At the r2SCAN+rVV10 level, H2 adsorbed on a full inhibitor layer of 1,2,4-triazole (bound by triazole + OH* → C2H2N3* + H2O; 3.4 per nm²) on a-SiO2 with an OH site density of 4.1 sites/nm² (in-plane cell area 1.45 nm²) (remark: one patch of a glass that a learned potential made; the slab has a lower form) shows a change in the cell's dipole moment on adsorption (positive if its positive end points outward) of -0.03 e Å, a zero-point correction to the adsorption energy of 0.07 eV and a harmonic entropy of adsorption (250 °C, 1 bar) of -80 J/(mol K).